crystal & functional & remark & optical constant n at 633 nm \\
\hline
non-crystalline 88.7In2O3–11.3ZnO (mol%) & r2SCAN with HSE06's shift & a learned potential made the glass & 2.171 \\
non-crystalline Si95H5 (2.219 g/cm3) & r2SCAN with HSE06's shift & a learned potential made the glass; this method failed a lab check: refractive index & 4.229 \\
non-crystalline Si63C28N9 (2.342 g/cm3) & r2SCAN with HSE06's shift & a learned potential made the glass; this method failed a lab check: refractive index & 3.313 \\
non-crystalline Si59H36O5 (1.807 g/cm3) & r2SCAN with HSE06's shift & a learned potential made the glass; this method failed a lab check: refractive index & 2.902 \\